harmonic transition-state theory on r²SCAN+rVV10//rev-vdW-DF2 run on the reaction NH3* → NH2* + H* on Al/Ni-terminated NiAl(110) precovered with 6.4 NH per nm², 0.94 nm² cell (remark: the same calculation in rev-vdW-DF2 missed its lab check on clean surfaces' barriers; the surface itself rearranges) finished: log10 of the forward rate constant in s⁻¹ (200 °C) = 4.9, log10 of the forward rate constant in s⁻¹ (300 °C) = 6.3, log10 of the forward rate constant in s⁻¹ (400 °C) = 7.3
harmonic transition-state theory on rev-vdW-DF2 run on reaction SiH₄(a) + I(a) → SiH₃(a) + HI(a) on Si-terminated (112) tetragonal MoSi₂ precovered to 5.6 I per nm², surface cell area 1.24 nm² (remark: this method missed its lab check on clean surfaces' barriers; the surface itself rearranges; the layer rearranges into a higher form than its reference, and a lower one may exist; the search may have missed a lower arrangement of the layer) finished: log10 of the forward rate constant in s⁻¹ (200 °C, per site at unit coverages) = -1.9, log10 of the forward rate constant in s⁻¹ (300 °C, per site at unit coverages) = 0.5, log10 of the forward rate constant in s⁻¹ (400 °C, per site at unit coverages) = 2.3
harmonic transition-state theory on rev-vdW-DF2 run on the reaction NH3* + F* → NH2* + HF* on Ir(100) (remark: this method missed its lab check on barriers; a lower minimum lies just before the saddle) finished: log10 of the forward rate constant in s⁻¹ (200 °C, per site at unit coverages) = 4.5, log10 of the forward rate constant in s⁻¹ (300 °C, per site at unit coverages) = 5.8, log10 of the forward rate constant in s⁻¹ (400 °C, per site at unit coverages) = 6.7
harmonic transition-state theory on rev-vdW-DF2 run on reaction Hf(NH3)Cp2Cl2* → HfCp2Cl2* + NH3* on Hf/N-terminated HfN(100) (remark: this method missed its lab check on barriers; only an estimate, as no saddle converged) finished: log10 of the forward rate constant in s⁻¹ (200 °C) = 12.5, log10 of the forward rate constant in s⁻¹ (300 °C) = 12.8, log10 of the forward rate constant in s⁻¹ (400 °C) = 13.0, log10 of the backward rate constant in s⁻¹ (300 °C, per site at unit coverages) = 3.8